rhombohedral Ag2ZrCl6 (R-3), (0001) in-plane biaxial strain of +1% by r2SCAN+rVV10 → calculated energy gap 2.9 eV
orthorhombic CdHg2Te3 (Cmc2_1) by LDA (remark: without LO-TO splitting) → ω_max(Γ) 165 1/cm
cubic CaMnCr4Se8 (F-43m) by r2SCAN → lowest q = 0 optical phonon frequency ν_opt (minus sign if imaginary) 81.92 1/cm
hexagonal NaScO2 (P6_3/mmc) by r2SCAN → calculated energy gap 4.5 eV
monoclinic Zr2InC (Cm) by HSE06 → N(E) within ~0.4 eV of EF 0.273 states/eV per atom
tetragonal BaGa4 (I4/mmm) by PBEsol → basal-plane resistivity due to electron-phonon scattering at 300 K 16.97 μΩ-cm, 300 K lattice-scattering resistivity along c 31.99 μΩ-cm, EPC constant λ 0.414, electronic MFP λe (T = 300 K) 9.712 nm
monoclinic Ba6Se3TeS2 (C2/m) by MACE-MPA-0 (machine-learned potential) → arithmetic mean of the Voigt and Reuss shear moduli 22.97 GPa, Young's modulus (Voigt–Reuss–Hill average) 57.70 GPa, highest Gamma-point phonon wavenumber of the calculated cell 172.6 1/cm, energy of mixing ΔE_mix (reference states: Ba2SeTe and Ba2SeS, both in space group P4/mmm) 1.012 meV/atom, Hill-averaged Poisson ratio 0.256, longitudinal sound speed in the polycrystalline material 3.874 km s⁻¹
tetragonal TaNi6Sn (P4/mmm) by PBEsol → B0 212 GPa